Formula, Space group, System, Method, Remark, Result
bare (0001)-oriented ruthenium surface, -, "surface Ru atom (bonded to H and 9 Ru, and to C and Hf of the adsorbate; 0.1 Å above the adsorbate-free surface's top heavy atom) beside reacted Hf(MeCp)2Me(OMe) (split into C13H17HfO (on Ru) and CH3 (on Ru)), coverage = 0.63/nm2", r2SCAN ΔSCF on r2SCAN+rVV10 geometries, "its lab check passed, but had no case like this; other products may be lower", "core-level Ru 3d5/2 binding energy (from the Fermi level, calibrated to one measured line) 279.71 eV; core-level Ru 3d5/2 binding-energy shift (relative to the substrate's own line) -0.29 eV; initial-state part of the Ru 3d5/2 shift (relative to the substrate's own line) -0.23 eV; final-state (screening) part of the Ru 3d5/2 shift (relative to the substrate's own line) -0.06 eV"
low-density a-InGaZnO₄ model with ρ = 5.24 g·cm⁻³, -, "In atom (bonded to 5 O; 3.29 Å from the defect) at an O vacancy holding one H (charge -1; as H on metal; the missing O was bonded to 1 In, 1 Ga and 1 Zn; nearest metals Ga at 1.8 Å, Zn at 2.1 Å, In at 2.3 Å, Zn at 2.9 Å and Zn at 3.2 Å)", LAK on r2SCAN geometries, "such values missed their lab check, which had only other elements; a learned potential made the glass; it may ionize in a larger cell; metals trap two of the electrons, and in HSE06 such forms are almost never as stable as charge +1; the sign means little, as η is near 1", quadrupole coupling C_Q of ¹¹⁵In 178 MHz
gallium mononitride, -, "boron–fluorine defect pair (BGa–FN), charge +2, atom: N with 1 B at 1.52 Å and 3 Ga at 2.03 to 2.04 Å, 1.5 Å from the defect", PBEsol ΔSCF on r2SCAN geometries, such values missed their lab check, core-level N 1s binding-energy shift (relative to the perfect crystal) 1.20 eV
one cesium atom on an unsupported 1H-phase MoSe₂ monolayer with one selenium vacancy on the upper side, -, -, r2SCAN+rVV10, this method missed its lab check, "binding energy (at its deepest site, against the free atom, positive if bound) 3.04 eV; energy relative to the free atom (at the transition state for passing through) 6.63 eV; energy relative to bulk Cs (at its deepest site) -2.27 eV; energy relative to bulk Cs (at the transition state for passing through) 7.41 eV; energy relative to an adatom on the pristine sheet (at its deepest site) -1.21 eV; energy relative to an adatom on the pristine sheet (at the transition state for passing through) 8.46 eV"
amorphous TiO₂ with 4.1 OH/nm², -, "reaction C4H12NOSi* + H2O → C4H13NOSi + OH* at a full inhibitor layer of bis(dimethylamino)dimethylsilane (bound by SiMe2(NMe2)2 + H* → SiC4H12N* + C2H7N; 2.0 per nm²), in-plane cell area 1.46 nm², pressure of the gas 10 Pa", transition-state theory on HSE06-D3(BJ)//r2SCAN+rVV10, r2SCAN+rVV10 missed its lab check on layers' densities and losses; one patch of a glass that a learned potential made, Arrhenius activation energy of desorption of the gaseous product (250 °C) 1.49 eV; log10 of the rate constant of desorption of the gaseous product in s⁻¹ (250 °C) 6.2
Nb2N, P-31m, Co on Nb's site, PBEsol on r2SCAN geometries, not checked against measurements, solution energy (against bulk Co and bulk Nb) 2.49 eV
monoclinic ZrO2, P21/c, "Nb on Zr's site, charge +1", DFT (r2SCAN), "such values missed their lab check, which had only other elements", initial-state Zr 3d binding-energy shift from the perfect crystal (one atom 3.3 Å from the defect's centre) 0.23 eV; initial-state Zr 3d binding-energy shift from the perfect crystal (mean over 2 atoms 3.4 Å from the defect's centre) 0.22 eV; initial-state Zr 3d binding-energy shift from the perfect crystal (mean over 3 atoms 3.5 Å from the defect's centre) 0.15 eV; initial-state Zr 3d binding-energy shift from the perfect crystal (one atom 3.6 Å from the defect's centre) 0.17 eV; initial-state Zr 3d binding-energy shift from the perfect crystal (mean over 2 atoms 3.9 Å from the defect's centre) 0.27 eV
low-cristobalite SiO₂ (101) facet terminated by single silanols at 4.9/nm², -, "C atom (in C7H12HfN; bonded to 3 H and N; C-N 1.45 Å) of the adsorbed product of the step O-Hf(C5H5)(NMe2)2* + H2 → O-HfH(C5H5)(NMe2)* + HNMe2 (earlier: HfCp(NMe2)3 binds at O-H and loses NMe2 as HNMe2), coverage = 0.61/nm2", r2SCAN ΔSCF on r2SCAN+rVV10 geometries, "its lab check passed, but had no case like this; the product may have lower forms", "core-level C 1s binding energy (from the vacuum level of the adsorbate-free surface, calibrated to one measured line) 291.00 eV"
B2 TiRu, Pm-3m, -, PBEsol + Boltzmann transport with electron-phonon scattering, the same calculation in r2SCAN missed its lab check on Hall coefficients for a constant mean free path, ordinary weak-field Hall coefficient at 295 K (negative if electron-like) 7.72 ×10⁻¹⁰ m³/C; phonon-limited Hall mobility at 295 K 150 cm²/(V s)
amorphous indium zinc oxide (In:Zn = 5:1 in atomic ratio) with interstitial hydrogen, -, "Δμ = 0 relative to ½H₂, EF = CBM, sample 4 with 174 atoms", hybrid DFT (HSE06), "a learned potential made the glass; the activation energy is too high, to judge by measurements", lowest formation energy plus long-range migration barrier (charge +1) -0.22 eV
C, Fd-3m, "under a constant hydrostatic pressure of 8 GPa, in tension along [100], other stresses relaxed, stress and strain counted from the hydrostatic state", DFT (r2SCAN), -, distance between the C-C neighbours that the load stretches most (at 42.5% tensile strain) 1.802 Å; distance between the C-C neighbours that the load stretches most (at 45% tensile strain) 1.819 Å
amorphous Al2O3 with 7.2 OH per nm², -, "Mo(CO)6 adsorbed on a full inhibitor layer of ethanol (bound by EtOH + OH* → C2H5O* + H2O; 5.4 per nm²), less one molecule per cell,, 1.11 nm² cell, gas at 10 Pa", transition-state theory on ωB97M-V//r2SCAN+rVV10, not checked against measurements; one patch of a glass that a learned potential made; the slab has a lower form; with estimated vibrations, "log10 of the equilibrium fractional coverage by the intact molecule, ignoring reactions (250 °C) -6.4"
scission of chemisorbed Rh(CO) into adsorbed Rh and adsorbed CO on Al/Rh-terminated RhAl(110), -, -, r2SCAN+rVV10//rev-vdW-DF2, the same calculation in rev-vdW-DF2 missed its lab check, activation barrier from the adsorbed reactant 0.38 eV
bare (110)-oriented tantalum surface, -, "C atom (in C8H10O2Ru; bonded to 2 H, C and Ru; one of 2 alike) of the adsorbed product of the step Ru(dmbd)(CO)3 → Ru(dmbd)(CO)2* + CO* (dmbd = 2,3-dimethylbutadiene), coverage = 0.81/nm2", RPBE ΔSCF on r2SCAN+rVV10 geometries, "its lab check passed, but had no case like this; the product may have lower forms", "core-level C 1s binding energy (from the Fermi level, calibrated to one measured line) 283.68 eV"
gas-phase ion-pair formation e⁻ + ZrF4(py) → ZrF4⁻ + pyridine⁺ + e⁻, -, py: pyridine, ωB97M-V//ωB97X-D3(BJ), not checked against measurements, thermochemical threshold energy at 0 K 9.63 eV
fcc Rh symmetric tilt Σ5 (210)/[001] GB with Mo solute, -, one impurity atom per 0.81 nm², DFT (r2SCAN), not checked against measurements; the host has moments that may be an artifact, free-surface segregation energy from a substitutional site in bulk Rh (negative if bound) (solute left where the cleavage finds it) 0.27 eV
gaseous Mo(vinyl)F4, -, name: tetrafluoro(vinyl)molybdenum, ωB97M-V//ωB97X-D3(BJ), not checked against measurements, adiabatic ionization energy 9.24 eV
bulk YF₃ crystal, Pnma, etch reaction YF3(s) + pyridine(g) → YF3(py)(g) (py = pyridine), rev-vdW-DF2//r2SCAN+rVV10, only r2SCAN+rVV10 has a lab check's verdict, overall reaction energy per atom removed 2.69 eV
gaseous tetraisopropoxotitanium (Ti(OiPr)4), -, "Ti atom (bonded to 4 O), isolated, in vacuum", r2SCAN on r2SCAN+rVV10 geometries, -, "Bader charge of Ti (ground state) 2.23 e; Bader charge of Ti (with the core hole, counting its charge) 2.02 e"
Ta at the coincidence interface of Rh(111) with O-terminated α-quartz SiO2(0001), -, "one solute atom per 0.81 nm², matched at 13:4 surface cells, rotated by 13.9°, SiO2 strained by -1.5% and -1.5%", DFT-PBEsol, "not checked against measurements; an idealized interface, with no sites tried inside the SiO2", segregation energy from a substitutional site in bulk Rh (negative if bound) (most stable site) -1.80 eV
β-Si₃N₄(0001) with 6.0 OH/nm² and 6.0 NH/nm², -, "reaction O-H* + MoCl5 → O-MoCl4* + HCl, 1.50 nm² supercell", r2SCAN+rVV10, the slab has a lower form, lower bound on the transition state's imaginary frequency 781 cm-1; zero-point correction to the transition-state energy (relative to the separated reactants) -0.15 eV
beta-Ga2O3, C2/m, "F on O's site next to a vacancy of Ga, charge -1, spin 1/2, on the Ga site with 4 O at a mean 1.84 Å and the O site with 3 Ga at a mean 1.91 Å, about Cs symmetry, nucleus: Ga with 4 O at 1.82 to 1.86 Å, 4.28 Å from the atom with the most spin", hybrid DFT (HSE06), -, quadrupole coupling eQVzz/h of ⁶⁹Ga 15.8 MHz; field-gradient asymmetry η 0.74; net spin on the atom (in its Voronoi cell) 0.000 electrons
gaseous LaI2, -, name: lanthanum diiodide, binary-encounter-Bethe (BEB) theory on Hartree-Fock orbitals with an ωB97M-V threshold, not checked against measurements; Hartree-Fock's electronic state may differ from DFT's, total electron-impact ionization cross section at 8 eV 0.879 Å²; total electron-impact ionization cross section at 10 eV 1.60 Å²; total electron-impact ionization cross section at 12 eV 4.16 Å²; total electron-impact ionization cross section at 15 eV 7.83 Å²; total electron-impact ionization cross section at 20 eV 11.9 Å²; total electron-impact ionization cross section at 30 eV 15.7 Å²
non-polar orthorhombic (Pbcn) Hf0.5Zr0.5O2 with Ge on 3.12% of the cation sites, -, "stress-free, one quasi-random Zr16Hf15GeO64 cell", DFT-PBEsol, not checked against measurements, shortest edge of the pseudocubic cell 4.935 Å; middle edge of the pseudocubic cell 5.181 Å; longest edge of the pseudocubic cell 5.671 Å
"Si0.5Ge0.5(100)-(2×1), with one H on each dimer atom", -, "etch step (*Si)2(*SiH)GeH + Cl2(g) → (*Si)(*SiH)GeHCl + *SiCl (Cl2 breaking the Ge-Si back bond), at a site where one Ge atom starts bonded to H at 1.54, Si at 2.40, Si at 2.41, Si at 2.44 Å, 1.22 nm² cell", RPBE//r2SCAN+rVV10, not checked against measurements; one random arrangement of the alloy, "adsorption energy before reaction (negative if bound) 0.07 eV; reaction energy (from the separated reactants to the product, at the best site found) -1.11 eV"
surface reaction CHCHCC_ads → C₂H₂_ads + C2_ads over Mo(111), -, -, harmonic transition-state theory on optB88-vdW//rev-vdW-DF2, the same calculation in rev-vdW-DF2 missed its lab check on barriers, "log10 of the forward rate constant in s⁻¹ (200 °C) 7.4; log10 of the forward rate constant in s⁻¹ (300 °C) 8.4; log10 of the forward rate constant in s⁻¹ (400 °C) 9.1; log10 of the backward rate constant in s⁻¹ (300 °C, per site at unit coverages) 2.6"
SnS-structured monolayer GeS, -, "subjected to +4% biaxial strain, after structural optimization of a polar input geometry", r2SCAN+rVV10, not checked against measurements, shortest Ge-S distance (Ge with 3 neighbors) 2.40 Å; longest Ge-S distance (Ge with 3 neighbors) 2.45 Å
monoclinic HfO₂(010) sandwiched between TiN(001) electrodes with an excess of 7.5 O atoms/nm², -, Hf atom (bonded to 5 O at 1.99 to 2.13 Å; 2.1 Å from the defect's centre; 3.1 Å into the monoclinic HfO2(010) from the electrode's outer plane) at an O vacancy (1.6 Å into the monoclinic HfO2(010) from the electrode's outer plane) in a stack, r2SCAN ΔSCF, "atoms' shifts narrowly missed their lab check; one small model of the interface; a lower structure may be missing; a final state screened by an electron from the metal, up to 1 eV under the poorly screened one; the shift's zero is unsure by a few tenths of an eV; the frozen core made Hf's shifts 21% too large in test molecules", core-level Hf 4f binding-energy shift (relative to the mean line 3 to 5.5 Å from the metal in the monoclinic HfO2(010) without the defect) 0.06 eV
amorphous In-Ga-Zn-O (In:Ga:Zn = 1:1:4), -, "O atom (neighbours Zn at 1.94 Å (which has 4 O), In at 2.07 Å (5 O), In at 2.11 Å (5 O); 2.54 Å from the defect) at interstitial H (charge -1; as H on metal; nearest metals Ga at 1.6 Å, In at 2.2 Å, Zn at 2.5 Å, In at 3.4 Å and Ga at 3.5 Å)", DFT (r2SCAN), "not checked against measurements; a learned potential made the glass; usually not the lowest form at this charge; includes a lasting rearrangement of the glass; without the cell's charged background, about 0.2 eV higher per unit of positive charge; with the core hole its sign may differ", initial-state O 1s binding-energy shift (relative to its element's mean in the defect-free film) -0.43 eV; initial-state O 1s binding-energy shift (relative to the same atom without the defect) -0.42 eV
ZrCp(NMe2)3 adsorbed on bare Cu(111), -, "molecular adsorption, coverage 0.67 nm⁻²", r2SCAN+rVV10, this method missed its lab check, adsorption energy (negative if bound) -1.74 eV
free pair of neutral palladium and cesium atoms, -, "lowest state identified, spin-unrestricted SCF", scalar-relativistic r2SCAN, -, net number of unpaired spins (0.35 Å apart) 1; net number of unpaired spins (0.4 Å apart) 1; net number of unpaired spins (0.45 Å apart) 1; net number of unpaired spins (0.5 Å apart) 1; net number of unpaired spins (0.6 Å apart) 3; net number of unpaired spins (0.7 Å apart) 3
"fluorinated rutile SnO2(110), with 9.3 F per nm²", -, "reaction Sn(hfac)3* + F* + Hhfac(g) → Sn(hfac)4* + HF(g) at a top Sn atom (originally bonded to 5 O and 1 F), 1.29 nm² cell", rev-vdW-DF2//r2SCAN+rVV10, not checked against measurements; a state may be metastable; crowded by its periodic images; sensitive to the slab's thickness; the last uptake includes an O atom's return to its site, reaction energy of the ligand's uptake 1.44 eV